monoclinic Sc₅Ga₂N₇ [C2/m] / DFT (LDA) / electron effective mass: 0.39 electron masses
monoclinic Cr₂AlInSe₆ [Cm] / MS-B86bl (remark: doubtful: it includes the strain energy of another functional's geometry) / energy of mixing from CrAlSe3 and CrInSe3 in the Cmc21 structure: 8.425 meV/atom
orthorhombic BaInSb [Pnma] / DFT (r2SCAN) / computed band gap: 0.0 eV
cubic Fe₅Al₈ [I4̄3m], Ge_Al (11-fold site), on 1 of 16 sublattice sites / hybrid DFT (HSE06) / density of states within about 0.4 eV of the Fermi level: 0.298 states/eV per atom / spin polarisation near the Fermi level: -13.69 % / net spin moment of the cell: 21.31 μB / largest spin moment on one atom: 2.808 μB
tetragonal YRhBi₂ [P4/nmm], (100) surface plane, 6.8 Å thick film / PET-MAD-S 1.6 (machine-learned potential) / surface energy: 0.7 J/m²
tetragonal UPTe [I4/mmm] / DFT (PBEsol) / density of states within about 0.4 eV of the Fermi level: 2.010 states/eV per atom / spin polarisation near the Fermi level: 62.59 % / largest spin moment on one atom: 1.319 μB; vs measured: ordered moment 1.4 μB (UGeTe type, for U)
cubic manganese aluminum [Pm3̄m], (110) surface plane, 18.5 Å thick film / DFT (r2SCAN) / work function: 4.4 eV
Fe₃Co₄, (001)-oriented film, around 10 Å thick, {100} surface in the parent cubic setting / vdW-DF-cx+SOC / density of states within about 0.2 eV of the Fermi level: 0.546 states/eV per atom / largest spin moment on one atom: 2.645 μB / largest orbital moment on one atom, in size: 0.074 μB
orthorhombic Ag₂CuAl₂ [Imm2], (010) surface plane, 7.5 Å thick film / hybrid DFT (HSE06) / work function: 4.1 eV
monoclinic Sn₂BiSbSe₅ [Cm], neutral Va_Se (site 4 of 5), 36-site supercell, all Δμ = 0 relative to the elemental phases / AM05 (remark: doubtful: it includes the strain energy of another functional's geometry) / formation energy: 1.8 eV
orthorhombic LiSb₃O₄Cl₂ [Amm2] / hybrid DFT (HSE06) / computed smallest direct gap: 3.489 eV
tetragonal Ni₅Ga₂Sb [I4/mmm], neutral Sb_Ga, 32-atom simulation cell / DFT (r2SCAN) / mean outward shift of the defect site's first shell of neighbours: 0.060 Å / largest shift of a host atom: 0.088 Å
Y5InAl4 [P4/mmm], (110) surface, 5.1 Å film / hybrid DFT (HSE06) / density of states within about 0.2 eV of the Fermi level: 0.579 states/eV per atom
monoclinic SrCuBiS₃ [P2₁/m] / DFT (PBEsol) (remark: doubtful) / hole mass (harmonic mean over directions): 1.338 m_e
orthorhombic TiRh₅ [Cmmm], (100) surface plane, 5.7 Å thick film / r2SCAN+D3(BJ) / density of states within about 0.2 eV of the Fermi level: 1.385 states/eV per atom
RuCo4Si5 [P4/mmm], (101) surface, 11.1 Å film / DFT (PBEsol) / magnetic moment: 0.1 μB per atom